Simulation summary

Task: estimate the DFT (r2SCAN) result for Y3NS3 (No. 62) (at 300 K).
Answer: median free path of the heat carriers 21 nm, median group velocity of heat-carrying phonons 2.5 km/s and median heat-carrier lifetime 7.5 ps

Q: What does PBEsol+U give for V2Y2O7 (No. 227)?
A: The ωLO,max is 684 1/cm.

Q: What does DFT (r2SCAN) give for lutetium tantalate (LuTaO4) (No. 88)?
A: The ωLO,max is 807 1/cm.

Task: estimate the DFT (r2SCAN) result for Al4Sc2Ba6O15 (No. 13) (at 300 K).
Answer: cubic anharmonicity of the forces at classical thermal amplitudes as a percentage of the harmonic term 15, 4ph percentage of the scattering rate of heat-carrying modes 11 and coherences' conductivity κC as a percentage of total lattice thermal conductivity 31